Computed values

Calculations on orthorhombic SrSCl in Immm with hybrid DFT (HSE06) yield a theoretical electronic band gap of 3.12 eV.
Calculations on monoclinic Dy2CO in C2/c with hybrid DFT (HSE06) (remark: 4f levels left out) yield a theoretical electronic band gap of 0.00 eV.
With hybrid DFT (HSE06), we obtain for triclinic SrCaPrSbO6 in P-1 (remark: 4f levels left out) a theoretical electronic band gap of 5.30 eV.
Calculations on RaZnOS in Cmcm with hybrid DFT (HSE06) yield a theoretical electronic band gap of 3.27 eV.
With hybrid DFT (HSE06), we obtain for monoclinic Ag2CuAsS4 in Pc a theoretical electronic band gap of 1.37 eV.
With hybrid DFT (HSE06), we obtain for tetragonal Ba2ThTiO6 in P4/mmm a theoretical electronic band gap of 3.87 eV.
Calculations on trigonal Pb2GeTeSe2 in P3m1 with hybrid DFT (HSE06) yield a theoretical electronic band gap of 0.88 eV.
Calculations on hexagonal Sc2InS in P63/mmc with DFT (r2SCAN) yield a theoretical electronic band gap of 0.00 eV.
Calculations on monoclinic Ag2CdSiSe3S in Cm with hybrid DFT (HSE06) yield a theoretical electronic band gap of 1.52 eV.
Calculations on NdMoO4 in P21/c with hybrid DFT (HSE06) (remark: 4f levels left out) yield a theoretical electronic band gap of 1.48 eV.
Calculations on CuGaSeS in Cc with hybrid DFT (HSE06) yield a theoretical electronic band gap of 1.74 eV. In experiments on CuGaSeS (I-42d), the optical gap is 1.92 eV (temperature not clearly stated, probably 77 K, absorption).
With hybrid DFT (HSE06), we obtain for AsTe2 in C2/m a theoretical electronic band gap of 0.00 eV.